the gas-phase ligand exchange between Pt(acac)2 and SiH2I2 yielding Pt(acac)I and SiH2IOC(CH3)(CHC(CH3)(O)) (acac: acetylacetonate) was studied in ωB97X-D3(BJ), where its entropy of reaction at 298 K and 1 bar equals 52.5 J/(mol K) and its ΔZPE of reaction equals -4.5 kJ mol⁻¹. Within ωB97X-D3(BJ), the gas-phase oxidative addition Ru(Me-amd)2(CO) + N2H4 → Ru(Me-amd)2(NH2)2(CO) (Me-amd: N,N'-dimethylacetamidinate) (remark: a species has a lower, rearranged form) is found to have an entropy of reaction at 298 K and 1 bar of -204.4 J/(mol K) and a ΔZPE of reaction of 4.9 kJ mol⁻¹. Within ωB97X-D3(BJ), the gas-phase proton-transfer reaction SiHI2NH2 + NH3 → SiI2(NH2)2 + H2 is found to have an entropy of reaction at 298 K and 1 bar of -41.8 J/(mol K) and a ΔZPE of reaction of -15.4 kJ mol⁻¹. Within ωB97X-D3(BJ), the gas-phase protolysis Si(CH3)4 + PH3 → CH3Si(CH3)2PH2 + CH4 is found to have an entropy of reaction at 298 K and 1 bar of 12.3 J/(mol K) and a ΔZPE of reaction of 5.4 kJ mol⁻¹. SiH3N(CH3)2 + TiCl4 → SiH2ClN(CH3)2 + TiHCl3 (gas-phase ligand exchange) was studied in ωB97X-D3(BJ), where its entropy of reaction at 298 K and 1 bar equals 10.6 J/(mol K) and its ΔZPE of reaction equals -1.3 kJ mol⁻¹. Within ωB97X-D3(BJ), the gas-phase protolysis Ir(CH2CHCHCH2)Cp + HI → Ir(CH2CHCHCH2)I + CpH is found to have an entropy of reaction at 298 K and 1 bar of 47.3 J/(mol K) and a ΔZPE of reaction of 8.5 kJ mol⁻¹. the gas-phase ligand exchange Ta(CH3O)2(CH3)3 + Al(CH3)3 → Ta(CH3O)(CH3)4 + Al(CH3O)(CH3)2 was studied in ωB97X-D3(BJ), where its entropy of reaction at 298 K and 1 bar equals 7.2 J/(mol K) and its ΔZPE of reaction equals 0.7 kJ mol⁻¹. the gas-phase proton-transfer reaction RuO(NH2)2F2 + NH3 → RuO(NH2)3F + HF was studied in ωB97X-D3(BJ), where its entropy of reaction at 298 K and 1 bar equals -6.5 J/(mol K) and its ΔZPE of reaction equals -1.6 kJ mol⁻¹. the gas-phase oxidative addition Rh(EtCp) + HBr → RhH(EtCp)Br was studied in ωB97X-D3(BJ), where its entropy of reaction at 298 K and 1 bar equals -162.7 J/(mol K) and its ΔZPE of reaction equals 11.7 kJ mol⁻¹. the gas-phase abstraction TiCpCl3 + SiCl3 → TiCpCl2 + SiCl4 was studied in ωB97X-D3(BJ), where its entropy of reaction at 298 K and 1 bar equals -17.9 J/(mol K) and its ΔZPE of reaction equals -0.3 kJ mol⁻¹. the gas-phase proton-transfer reaction Zr(NH2)3Cl + NH3 → Zr(NH2)4 + HCl was studied in ωB97X-D3(BJ), where its entropy of reaction at 298 K and 1 bar equals 4.8 J/(mol K) and its ΔZPE of reaction equals -13.2 kJ mol⁻¹. the gas-phase protolysis Ti(N(CH3)2)4 + (CH3)3CNH2 → Ti((CH3)3CNH)(N(CH3)2)3 + HN(CH3)2 was studied in ωB97X-D3(BJ), where its entropy of reaction at 298 K and 1 bar equals -7.0 J/(mol K) and its ΔZPE of reaction equals 1.1 kJ mol⁻¹. RuOF4 + Zn(C2H5)2 → RuO(C2H5)F3 + Zn(C2H5)F (gas-phase ligand exchange) was studied in ωB97X-D3(BJ), where its entropy of reaction at 298 K and 1 bar equals -0.1 J/(mol K) and its ΔZPE of reaction equals 3.1 kJ mol⁻¹. Within ωB97X-D3(BJ), the gas-phase abstraction ScBr3 + SiCl3 → ScBr2 + SiBrCl3 is found to have an entropy of reaction at 298 K and 1 bar of -14.8 J/(mol K) and a ΔZPE of reaction of 1.5 kJ mol⁻¹. the gas-phase proton-transfer reaction WBr3I2 + HI → WBr2I3 + HBr was studied in ωB97X-D3(BJ), where its entropy of reaction at 298 K and 1 bar equals 4.2 J/(mol K) and its ΔZPE of reaction equals 1.3 kJ mol⁻¹. Within ωB97X-D3(BJ), TaH3Br2 + SiH4 → TaH4Br + SiH3Br (gas-phase ligand exchange) is found to have an entropy of reaction at 298 K and 1 bar of 18.5 J/(mol K) and a ΔZPE of reaction of -4.5 kJ mol⁻¹.